Simulation summary

We ran r2SCAN+rVV10 on the reaction [C5H9O2]* + Hf(NMe2)4 → NMe2* + [C5H9O2]Hf(NMe2)3* (Hf(NMe2)4 = tetrakis(dimethylamido)hafnium) at a full inhibitor layer of pivalic acid (bound by tBuCOOH + OH* → C5H9O2* + H2O; 3.3 per nm²) on OH-terminated amorphous HfO2 (6.7 OH nm⁻²) (supercell area of 1.19 nm²) (remark: an unconfirmed saddle; one patch of a glass that a learned potential made) and found that its TS Hf···O distance, shorter reacting contact is 2.13 angstrom, its max of the two reacting Hf-O distances at the TS is 3.64 angstrom, its TS N···Hf distance, shorter reacting contact is 2.24 angstrom and its max of the two reacting N-Hf distances at the TS is 2.87 angstrom.
When the Sn interstitial (Sn(i)) in beta-gallium oxide (space group C2/m) (most stable configuration on the diffusion path) is calculated with HSE06 hybrid DFT (remark: a rival form or path lies close; not checked against measurements), the lowest principal value of the force dipole tensor at defect charge q = +2, Fermi level at the top of the valence band (positive when it dilates the crystal) is 22.5 eV, the second-largest principal value of the elastic dipole tensor P_ij at q = +2 with the Fermi level at the valence band edge (positive sign for expansion) is 30.2 eV and the most positive principal value of the elastic dipole tensor for charge state +2, Fermi level pinned at the VBM (positive for an expansive defect) is 33.9 eV.
We ran r2SCAN+rVV10//rev-vdW-DF2 on the H2* → 2 H* step over Ir(111) with ethylcyclopentadienyl (EtCp) preadsorbed at 1.2 ligands/nm² (A = 1.61 nm²) (remark: the same calculation in rev-vdW-DF2 missed its lab check on clean surfaces' barriers; the saddle is mainly another motion than the bond's breaking) and found that its E_TS − E_IS, with the adsorbed reactant as initial state is 0.06 eV, its reverse activation energy relative to the separately adsorbed products is 0.90 eV and its apparent activation energy relative to the gas-phase reactant is -0.03 eV.
When AB-type thermal ALD of Ru on Ru(10-15) (A = Ru(1,3-butadiene)(PhEt), B = H2O) (doses: 10 Pa for 2 s then 100 Pa for 10 s, with 5 s purges, PhEt: ethylbenzene) is calculated with a mean-field microkinetic model on RPBE//rev-vdW-DF2 (worse than guessing on published processes) (remark: this model missed its lab check; every site acts as a step edge in the model; the precursor already loosens a ligand as it lands; the model has no sink for the precursor's carbon, so any that stays limits growth), the lower limit of the ALD temperature window (scanned from 50 to 400 °C) is 250 °C.
When Si-site Cu (Cu(Si)) in 4H-silicon carbide (4H polytype, charge -1, spin 1, on the hexagonal site of Si, about C3v symmetry, nucleus: Si with 4 C at 1.85 to 1.90 Å, 3.06 Å from the atom with the most spin, mean of 6 alike) is calculated with r2SCAN on HSE06 geometries (remark: not fully relaxed), the net unpaired spin inside the atomic Voronoi polyhedron is 0.012 electrons.
We ran harmonic transition-state theory on r2SCAN+rVV10//rev-vdW-DF2 on the reaction TiCl4* + Si* → TiCl3* + SiCl* on Si-terminated C49-TiSi2(021) (axes a < c < b) (remark: the same calculation in rev-vdW-DF2 missed its lab check on barriers; the barrier may be too low, as DFT didn't follow the whole path; DFT didn't follow the whole path) and found that its log10 of the forward rate constant in site⁻¹ s⁻¹ at 200 °C and unit coverages is 8.0, its log10 of the forward rate constant in site⁻¹ s⁻¹ at 300 °C and unit coverages is 8.6 and its log10 of the forward rate constant in site⁻¹ s⁻¹ at 400 °C and unit coverages is 9.0.
When O vacancy with added N near the amorphous SiO2/amorphous InGaZnO4 interface (model 2) (1.7 angstroms inside the SiO2 (amorphous) from interface 1) is calculated with TASK (remark: one site in one model; shallow levels aren't counted), the energetically favored charge state with the Fermi level at the top of the valence band of amorphous InGaZnO4 is 2 e and the q at E_F = E_CBM of amorphous InGaZnO4 is -1 e.
When polar orthorhombic (Pca21) HfO2 with La on 6.25% of the cation sites and Ta on 6.25% of the cation sites (stress-free, one quasi-random Hf28La2Ta2O64 cell, single domain, axis 1 the long one and 3 along the polarization as counted from fluorite) is calculated with r2SCAN meta-GGA (remark: not checked against measurements), the 33 component of the piezoelectric stress tensor e is -1.46 C/m², the 31 component of the piezoelectric stress tensor e is -2.17 C/m², the 32 component of the piezoelectric stress tensor e is -1.49 C/m², the 15 component of the piezoelectric stress tensor e is -0.33 C/m² and the 24 component of the piezoelectric stress tensor e is 0.65 C/m².
We ran DD-PBE0 on amorphous indium zinc oxide (1:5 In:Zn) with one O replaced by Cl (O site with original O–Zn bond lengths of 1.94, 1.94, 2.03 and 2.14 Å, E_F at the CBM, referenced to ½Cl2 and ½O2) (remark: a learned potential made the glass; not checked against measurements; one site in one model; includes a lasting rearrangement of the glass) and found that its ΔE_f (charge -1) is 3.00 eV.
When an N atom (in C6H18N3Zr; bonded to 2 C and Zr; one of 3 alike) of the adsorbed product of the step Si-H* + Zr(NMe2)4 → Si-Zr(NMe2)3* + HNMe2 on H:Si0.5Ge0.5(100)-(2×1) with both atoms of every dimer singly H-terminated (areal coverage of 0.82 per square nanometer) is calculated with PBEsol ΔSCF on r2SCAN+rVV10 geometries (remark: not checked against measurements; one random arrangement of the alloy; the product may have lower forms), the N 1s XPS chemical shift referenced to nitrogen bonded to 2 C and Zr in gaseous tetrakis(dimethylamido)zirconium(IV) is 0.00 eV.
We ran HSE06 on r2SCAN+rVV10 geometries on polar orthorhombic (Pca21) Hf0.5Zr0.5O2 with Be on 3.12% of the cation sites and compensating vacancies on 1.56% of the O sites ((111) film, -2% biaxial strain, one Zr16Hf15BeO63 SQS) (remark: not checked against measurements) and found that its calculated VBM–CBM gap (counting any defect levels) is 5.5 eV.
We ran LAK on r2SCAN geometries on an O atom (bonded to 2 Ga and 1 Zn; 2.71 Å from the defect) at an O vacancy holding one H (charge -1; as H on metal; the missing O was bonded to 1 In, 1 Ga and 1 Zn; nearest metals Zn at 1.6 Å, Ga at 2.0 Å, In at 2.5 Å, Ga at 3.2 Å and Zn at 3.7 Å) in low-density a-InGaZnO4 model with ρ = 4.75 g·cm⁻³ (remark: such values missed their lab check; a learned potential made the glass; metals trap two of the electrons, and in HSE06 such forms are almost never as stable as charge +1) and found that its ¹⁷O quadrupole coupling C_Q (eQV_zz/h) is 5.13 MHz.
When a 4-atom Co cluster on a θ-TaN(0001) slab whose next N plane is replaced entirely by NH (most stable structure located, not reacted with the substrate) is calculated with r2SCAN+rVV10 (remark: this method missed its lab check; a lower flat form between the capping groups may have been missed; the program warned about an electronic state; the slab's magnetism may be an artefact; a cluster changed between flat and heaped in this method; its magnetic state differs between methods; an idealized termination), the energy gain per atom on clustering of isolated adatoms (positive if clustering is favourable) is 0.02 eV, the single-atom removal energy, referenced to an isolated adatom on the surface is -0.55 eV and the binding energy per atom relative to free atoms (positive = bound) is 2.98 eV.
We ran ωB97M-V//ωB97X-D3(BJ) on the gas-phase dissociation Te(iPr)F → TeF + iPr (remark: not checked against measurements) and found that its 0 K bond dissociation energy is 2.13 eV.
When a 5-layer stack of WS2 in AbA BcB AbA BcB CbC stacking (site order: bottom to top, uppercase = anion) is calculated with DFT-LDA (remark: not checked against measurements; the LDA lacks long-range dispersion), the interlayer binding energy E_b per interface is 12.24 meV/Å^2.
When the gas-phase dissociative ionization e⁻ + LaCl3(NHMe2) → LaCl3 + HNMe2⁺ + 2 e⁻ is calculated with r2SCAN-D4//ωB97X-D3(BJ) (remark: not checked against measurements), the thermochemical threshold at 0 K is 9.33 eV.
We ran one-shot HSE06 on r2SCAN+rVV10 orbitals and geometries on a free-standing (111) film of 5 cation layers cut from polar orthorhombic (Pca21) Hf0.5Zr0.5O2 (polar axis c, Hf and Zr in alternate planes, with 4 × (O replaced by NH) on each face per 45 Å² cell) (remark: this method missed its lab check; sensitive to the arrangement of H; the k-mesh can miss a band edge) and found that its IE from the bulk valence band edge (P⁺ face) is 5.52 eV and its depth of the bulk valence band maximum below the vacuum level of the negative polar face is 7.24 eV.
We ran LAK ΔSCF on r2SCAN geometries on a Zn atom (with a share of the trapped electrons; neighbours O at 2.00, 2.01 and 2.28 Å; nearest metal Zn at 2.59 Å; 1.69 Å from the defect) at an O vacancy (charge 0; the missing O was bonded to 1 In and 3 Zn; nearest metals Zn at 1.7 Å, Zn at 1.9 Å, In at 2.2 Å, Zn at 2.4 Å and Zn at 3.1 Å) in amorphous In-Zn oxide (In:Zn = 1:3) (remark: not checked against measurements; a learned potential made the glass; it may ionize in a larger cell) and found that its Zn 2p core-level shift (CLS) from the mean Zn binding energy in the pristine film is -0.07 eV.
We ran r2SCAN+rVV10//rev-vdW-DF2 on adsorbed O3 on Rh(111) with preadsorbed O at 9.9 atoms/nm² (A = 1.01 nm²) (remark: the same calculation in rev-vdW-DF2 missed its lab check on clean surfaces; the layer rearranges into a higher form than its reference, and a lower one may exist; it may split as it lands; the search may have missed a lower arrangement of the layer; the slab's lower magnetic state isn't used) and found that its adsorbate binding energy (negative = attractive) is -1.51 eV.
We ran r2SCAN molecular dynamics on one impact of a neutral 15 eV He atom on W(100) without adsorbates (incidence: normal, impact parameters: 0.70 Å (first-layer W) and 1.57 Å (W, 1.5 Å deep), slab temperature: 0 K, depth origin: topmost host atom, positive downward) (remark: one trajectory, not a mean) and found that its slab kinetic energy at 0.5 fs is 0.00 eV, its slab kinetic energy at 2.9 fs is 0.00 eV, its slab kinetic energy at 5.3 fs is 0.00 eV, its slab kinetic energy at 7.8 fs is 0.00 eV, its slab kinetic energy at 11.1 fs is 0.20 eV and its slab kinetic energy at 14 fs is 0.56 eV.
When bond scission in a free Nb(SH)3 molecule to form Nb(SH)2 and SH is calculated with PBE0-D3(BJ)//ωB97X-D3(BJ) (remark: not checked against measurements; the neutral has a lower form), the 0 K bond dissociation energy is 3.54 eV.
When bromine transfer from adsorbed SiHBr3 to the Si-terminated (10-11) surface of hexagonal MoSi2 to form adsorbed SiHBr2 is calculated with rev-vdW-DF2 (remark: this method missed its lab check; the saddle is mainly another motion than the bond's breaking; further bonds break past the saddle), the E_TS − E_IS, with the adsorbed reactant as initial state is 0.30 eV and the apparent activation energy relative to the gas-phase reactant is -0.22 eV.
We ran r2SCAN meta-GGA on lithium niobate (LiNbO3) (space group R3c) (LiNbO3-type, uniaxial strain perpendicular to (11-20), lateral lattice parameters fixed) and found that its volumetric strain at a tensile strain of 1.2% is 1.2 %, its volumetric strain at a tensile strain of 3% is 3.0 %, its volumetric strain at a tensile strain of 6% is 6.0 %, its volumetric strain at a tensile strain of 7.5% is 7.5 %, its volumetric strain at a tensile strain of 8.1% is 8.1 % and its volumetric strain at a tensile strain of 9% is 9.0 %.
When the second intermediate in the aqueous cleavage of the Si-C bond of SiF3-CH3 (a cluster model of a low-k organosilicate) by F⁻ (4 further explicit waters, etchant at 1 mol/L, associative path; at this point: adduct) is calculated with ωB97M-V/SMD//B3LYP-D4, the WBI(Si–C_leaving) is 0.73, the IAO atomic charge at the Si centre is 1.89 e, the net atomic charge of the leaving C from IAO population analysis is -0.93 e and the new-bond Si–O Wiberg index is 0.33.